Task: estimate the optB88-vdW result for SrSnS₂ (space group P4/mmm, #123) (on the lattice of CaSnS2).
Answer: lowest zone-center optical phonon frequency (negative if imaginary) -25.20 1/cm

Task: estimate the MACE-MPA-0 (machine-learned potential) result for Hf₄TaW₃Si₄ (space group I4̄2m, #121) (-1.5% biaxial strain in the (001) plane).
Answer: lowest zone-center optical phonon frequency (negative if imaginary) -69.68 1/cm

Q: What does rVV10 give for GeBi2SeTe3 (space group R3m)?
A: The lowest zone-center optical phonon frequency (negative if imaginary) is 32.65 1/cm.

Q: What does HSE06 give for CuZn₂GaTe₄ (space group I4̄2m, #121) (+0.8% biaxial strain in the (100) plane)?
A: The lowest zone-center optical phonon frequency (negative if imaginary) is 57.97 1/cm.

Task: estimate the CHGNet 0.3.0 (machine-learned potential) result for FeTaF₆ (space group Fm3̄m, #225) (+2% uniaxial strain along [001], other dimensions held).
Answer: lowest zone-center optical phonon frequency (negative if imaginary) -66.70 1/cm

Q: What does PET-OMat-S (machine-learned potential) give for TaNbFe (space group Imma, #74)?
A: The lowest zone-center optical phonon frequency (negative if imaginary) is 32.15 1/cm.

Q: What does PET-MAD-S 1.6 (machine-learned potential) give for Zr3CuAu2Ga3Sn3 (space group P-1) (-3% biaxial strain in the (010) plane)?
A: The lowest zone-center optical phonon frequency (negative if imaginary) is 31.19 1/cm.

Q: What does r²SCAN give for Sr2AuAl (space group R3m)?
A: The lowest zone-center optical phonon frequency (negative if imaginary) is 72.40 1/cm.